Computed values

[DFT (r2SCAN)] Hf2MnIr (111) (space group Fm-3m), without spin polarization: surface energy per unit area = 2.9 J m-2
[DFT (r2SCAN)] Ru (10-12): surface energy per unit area = 3.3 J m-2
[DFT (r2SCAN)] CuCd2GaS4 (010) (space group Cm): surface energy per unit area = 0.3 J m-2
[r2SCAN+rVV10] P (10-1) (space group P-1): surface energy per unit area = 0.1 J m-2
[DFT (r2SCAN)] CaAg2Si2 (101) (space group I4/mmm): surface energy per unit area = 1.1 J m-2
[DFT (r2SCAN)] Ba3IrN3 (10-11) (space group P63/m): surface energy per unit area = 0.6 J m-2
[DFT (r2SCAN)] L12 YTl3 (110): surface energy per unit area = 0.7 J m-2
[DFT (r2SCAN)] KIr2O6 (space group P-31m), (0001) surface: surface energy per unit area = 0.3 J m-2
[DFT (r2SCAN)] orthorhombic ZnGeN2 (120) (space group Pna21): surface energy per unit area = 1.9 J m-2
[r2SCAN+rVV10] Ta8Ru (110) (space group I4/mmm): surface energy per unit area = 2.9 J m-2
[r2SCAN+rVV10] RbCd4As3 (10-11) (space group R-3m): surface energy per unit area = 0.5 J m-2
[r2SCAN+rVV10] Pt4Au5 (301) (space group I4/mmm): surface energy per unit area = 1.6 J m-2
[DFT (r2SCAN)] A15 V3As (310) (space group Pm-3n): surface energy per unit area = 2.5 J m-2
[DFT (r2SCAN)] TaB (space group Cmcm), (150) surface: surface energy per unit area = 3.7 J m-2
[DFT (r2SCAN)] zinc-blende SnGe (311): surface energy per unit area = 1.0 J m-2
[r2SCAN+rVV10] LiPbP3O9 (010) (space group P-1): surface energy per unit area = 0.5 J m-2